Q: What does PET-OMAD-S (machine-learned potential) give for tetragonal VRhZn (space group P4/nmm, No. 129) (-3% biaxial strain in the (001) plane)?
A: The energy relative to the unstrained cell is 12.29 meV/atom and the mean in-plane stress, positive in tension is -4.957 GPa.

Q: What does Stillinger-Weber (force field) give for monoclinic Cd₃ZnSe₃Te (space group Cm, No. 8) (+0.75% uniaxial strain along [100])?
A: The energy relative to the unstrained cell is 0.363 meV/atom and the uniaxial stress, positive in tension is 0.566 GPa.

Q: What does PBEsol give for rhombohedral Lu₂C₃N₆ (space group R32, No. 155) (+2.25% biaxial strain in the (10-10) plane)?
A: The energy relative to the unstrained cell is 8.212 meV/atom and the mean in-plane stress, positive in tension is 3.997 GPa.

Q: What does MACE-MPA-0+D3(BJ) (machine-learned potential) give for orthorhombic La₂Y₂O₄TeSe (space group Amm2, No. 38) (-1% biaxial strain in the (001) plane)?
A: The energy relative to the unstrained cell is 2.425 meV/atom and the mean in-plane stress, positive in tension is -2.042 GPa.